Simulation summary

- isolated neutral K–Se atom pair, lowest electronic state found, relative to the separate atoms: scalar-relativistic r²SCAN (remark: not checked against measurements) interaction energy at a separation of 0.5 Å 1215.9 eV, interaction energy at a separation of 0.6 Å 676.6 eV, interaction energy at a separation of 0.7 Å 413.6 eV, interaction energy at a separation of 0.8 Å 269.1 eV, interaction energy at a separation of 0.9 Å 179.0 eV, interaction energy at a separation of 1 Å 119.1 eV
- dimerized Si(100)-(2×1), θ(H) = 1 ML, one H on every dimer atom, reaction Si-H* + Si(nPr)Cl3 → Si-Si(nPr)Cl2* + HCl (ligand exchange on a hydrogen-ended surface), 1.18 nm² cell: transition-state theory on ωB97M-V//r²SCAN+rVV10 with a CCSD(T) cluster correction (remark: not checked against measurements; another reaction may be faster) log10 k (s⁻¹) for barrier crossing from the adsorbed state, 300 °C -5.0, log10 k (s⁻¹) for barrier crossing from the adsorbed state, 400 °C -2.4
- an O vacancy in amorphous InGaZnO4 of low density (5.24 g/cm³), 168-atom sample no. 8: r²SCAN + transition-state theory (remark: a learned potential made the glass; not checked against measurements) log10 of the effective defect diffusivity in cm²/s at 100 °C, Fermi level at the conduction band minimum, including trapping at charge 0 -23.1, log10 of the effective defect diffusivity in cm²/s at 200 °C, Fermi level at the conduction band minimum, including trapping at charge 0 -18.4, log10 of the effective defect diffusivity in cm²/s at 300 °C, Fermi level at the conduction band minimum, including trapping at charge 0 -15.3, log10 of the effective defect diffusivity in cm²/s at 400 °C, Fermi level at the conduction band minimum, including trapping at charge 0 -13.2
- uncovered (0001) face of ruthenium, band of the antisymmetric Ru-N stretch of NH2 bonded to two Ru (one mode per cell) at the reacting site after the step NH3 → NH2* + H* (NH3 dissociates at a bond to H), 1.0 nm² cell: PBEsol (remark: such values missed their lab check in r2SCAN+rVV10; the product may have lower forms) harmonic wavenumber 358 cm-1
- Zn and Sn co-doped wurtzite AlN (12.5% and 12.5% of cation sites, respectively), stress-free, one quasi-random Al36Zn6Sn6N48 cell: r²SCAN+rVV10 mean qB(Al) 2.50 e, mean qB(Sn) 2.03 e, mean qB(Zn) 1.10 e, mean qB(N) -2.26 e
- gaseous Ta(OH)4, name: tetrahydroxotantalum: ωB97M-V//ωB97X-D3(BJ) (remark: not checked against measurements) IE_v 6.92 eV, adiabatic ionization energy 5.19 eV, EA_adiab 0.76 eV, vertical detachment energy of the anion 1.40 eV
- Ga,Ta-codoped polar orthorhombic ZrO2 (Pca2₁) with 6.25% Ga and 6.25% Ta on the cation sites, stress-free, one quasi-random Zr28Ga2Ta2O64 cell, uniform polarization reversal with oxygen crossing the cation planes, through Pbcm: r²SCAN+rVV10 (remark: not checked against measurements) polarisation switching barrier 123.5 meV per formula unit, E_reversed − E_initial (dopants fixed in place) 3.2 meV per formula unit, spontaneous polarization Ps (half the switched charge along c) 72.7 μC cm⁻²
- quartz (SiO2) (P3_221), Al dopant on a Si site, charge 0, spin 1/2, about C1 symmetry, nucleus: O with 1 Si at 1.60 Å and 1 Al at 1.71 Å, 2.67 Å from the atom with the most spin: HSE06 (remark: HSE06, which gave the structure, may spread the hole too far) isotropic hyperfine interaction with the oxygen-17 nucleus -17.0 MHz, A_dip(¹⁷O) (A∥ = A_iso + 2A_dip) -22.0 MHz, N↑ − N↓ in the atom's Voronoi cell 0.131 electrons, atomic s spin population ρs (PAW sphere) 0.003 electrons, spin-up minus spin-down p occupation in the atom's PAW sphere 0.114 electrons
- HfO2 (Pca21), Ti on Hf's site: DD-RSH-CAM dNN(Ti–O) at q = +2 1.85 Å, displacement of Ti from the lattice site in charge state +2 0.37 Å, dNN(Ti–O) at q = 0 1.85 Å, displacement of Ti from the lattice site in charge state 0 0.10 Å, dNN(Ti–O) at q = -1 2.01 Å, displacement of Ti from the lattice site in charge state -1 0.07 Å
- vacancy of Pd in free-standing monolayer PdSe2 (pentagonal): dielectric-dependent range-separated hybrid r²SCAN (remark: such values missed their lab check) E(+1/0) - E_VBM 0.19 eV, E_CBM - E(+1/0) 2.61 eV, ε(+1/0) − E_vac -6.11 eV, E(0/−1) - E_VBM 1.53 eV, E_CBM - E(0/−1) 1.27 eV, ε(0/-1) − E_vac -4.77 eV
- Fd-3m Ge_(1−x)N_x with x = 0.781% (3.4×10²⁰ substitutional N atoms per cm³), periodic array of neutral dopants, at the undoped r2SCAN lattice, no spin-orbit coupling, conduction band edge taken at L: r2SCAN (remark: not checked against measurements; the band edge that is followed isn't the host's outermost in this method) calculated doping-induced band gap change between the host-like band edges 0.028 eV
- conversion of SiF2(NH2)(N(SiH3)2) and H2O into SiF2(OH)(NH2) and SiH3(NHSiH3) in water, undissociated molecules at 1 mol/L in pure water, no explicit solvent: ωB97M-V/SMD//B3LYP-D4 (remark: checked against only a few measurements) Gibbs free energy of reaction at 25 °C -40.7 kJ mol⁻¹, electronic energy change of the reaction -18.5 kJ mol⁻¹